## tetragonal platinum(II) sulfide, +0.5% biaxial strain in the (100) plane
DFT-PBEsol results
remark: without LO-TO splitting
top optical phonon: 469 cm⁻¹

## Zr2Ti3N5 in R-3m, rhombohedral
DFT-PBEsol results
density of states within about 0.2 eV of the Fermi level: 0.373 states/eV per atom

## TaSiAs in P4/nmm, tetragonal, -0.5% biaxial strain in the (001) plane
DFT (LDA) results
density of states within about 0.2 eV of the Fermi level: 0.238 states/eV per atom

## Nb2TiWO8 in Cm, monoclinic, +0.75% uniaxial strain along [001]
SevenNet-0 (machine-learned potential) results
energy relative to the unstrained cell: 0.114 meV/atom
uniaxial stress, positive in tension: 0.493 GPa

## ZrPtSe4 in P-3m1, trigonal
r2SCAN+rVV10 results
volume: 23.6 Å³ per atom

## Ge2ZrTiO8 in Pmm2, on the lattice of Hf2ZrTiO8
DFT-PBEsol results
mean distance to the nearest neighbour: 1.962 Å
mean distance from the Ge site to its 4 nearest neighbours: 1.951 Å

## Pb2TiHfO6 in P4/mmm, tetragonal
DFT-PBEsol results
calculated smallest direct gap: 1.614 eV

## Y2ScInN4 in Cccm
DFT-PBE results
mean electron mass: 0.31 electron masses

## Ga8Se7S in Cm, monoclinic
PBE+D3(BJ) results
calculated band gap: 0.86 eV

## BiRuO3 in R3c, rhombohedral
DFT-r2SCAN results
density: 9.796 g/cm³
mean distance to the nearest neighbour: 2.114 Å
lattice constant a: 5.748 Å
lattice constant c: 12.73 Å
mean distance from the Ru site to its 6 nearest neighbours: 2.059 Å

## NaBiTiSnO6 in R3
DFT-HSE06 results
calculated smallest direct gap: 3.806 eV

## tungsten(VI) oxide in P-42_1m, tetragonal
RPBE results
calculated smallest direct gap: 1.223 eV
experimental value: WO3 (P21/c): smallest direct gap = 3.5 eV (direct optical gap, photoelectrochemical)

## Mg2HgSeTe2 in I-4m2, tetragonal, +3.6% biaxial strain in the (001) plane, other dimensions held
HSE06@PBE results
calculated smallest direct gap: 1.410 eV

## W2Mo2S3Se5 in Pm
PBE+D3(BJ) results
volume: 18.9 Å³ per atom

## TaNb2C3 in P-6m2, +1.2% biaxial strain in the (0001) plane
DFT-PBE results
density of states within about 0.4 eV of the Fermi level: 0.432 states/eV per atom

## 2H-aluminum phosphide, +2% uniaxial strain along [1-100]
GFN1-xTB (tight binding) results
remark: without LO-TO splitting
top optical phonon: 367 cm⁻¹